Simulation summary

## SiO₂-covered 4H-SiC(11̄00), Si atom (bonded to 3 O at 1.62 to 1.69 Å and 1 Si at 2.48 Å; 1.2 Å from the defect's centre; 3.7 Å into the amorphous SiO2 from the interface) at an O vacancy (charge 0; 2.6 Å into the amorphous SiO2 from the interface) in a stack
PBEsol ΔSCF on HSE06 geometries results
remark: atoms' shifts narrowly missed their lab check; one small model of the interface; the frozen core made Si's shifts 12% too large in test molecules
Si 2p chemical shift relative to the same atom in the absence of the defect: -0.71 eV
initial-state contribution to the Si 2p core-level shift relative to the same atom without the defect: -0.08 eV
final-state contribution to the Si 2p core-level shift relative to the same atom without the defect: -0.63 eV

## bilayer of a-HfO₂ on top of a-SiO₂, Si atom (bonded to 4 O at 1.61 to 1.66 Å; bonded to the added O; 0.9 Å into the amorphous SiO2 from the interface) at interstitial O (charge -2; 0.3 Å into the amorphous SiO2 from the interface) in a stack
HSE06 ΔSCF results
remark: atoms' shifts narrowly missed their lab check; one small model of the interface; includes a wider rearrangement of the stack; atoms move off their sites; the frozen core made Si's shifts 12% too large in test molecules
silicon 2p binding energy minus its average over the interior of the amorphous SiO₂ lacking the defect: -0.40 eV

## SiO2 on Si(110), Si atom (bonded to 4 O at 1.59 to 1.63 Å; bonded to the added O; 4.3 Å into the amorphous SiO2 from the interface) at a Si dangling bond (backed by three O) with added OH (charge 0; 4.5 Å into the amorphous SiO2 from the interface) in a stack
PBEsol ΔSCF on HSE06 geometries results
remark: atoms' shifts narrowly missed their lab check; one small model of the interface; the frozen core made Si's shifts 12% too large in test molecules; includes this model's interface dipole
BE(Si 2p) − mean BE(Si 2p inside defect-free Si): 3.11 eV
initial-state contribution to the Si 2p core-level shift relative to the mean line position inside the defect-free Si: 0.76 eV
final-state relaxation part of the Si 2p chemical shift vs. the average line inside defect-free silicon: 2.35 eV

## HfO2/SiO2 on Si0.75Ge0.25(001) strained to Si, Si atom (bonded to 1 H at 1.50 Å, 2 Si at 2.34 to 2.35 Å and 1 Ge at 2.40 Å; bonded to the added H; 1.5 Å into the Si0.75Ge0.25 from the Si0.75Ge0.25/SiO2 interface at the channel's upper face) at a Si vacancy with added 3 H (charge -1; 3.2 Å into the Si0.75Ge0.25 from the Si0.75Ge0.25/SiO2 interface at the channel's upper face) in a stack
HSE06 ΔSCF results
remark: atoms' shifts narrowly missed their lab check; one small model of the interface; the alloy is an ordered stand-in; the frozen core made Si's shifts 12% too large in test molecules
Si 2p chemical shift relative to the same atom in the absence of the defect: -0.51 eV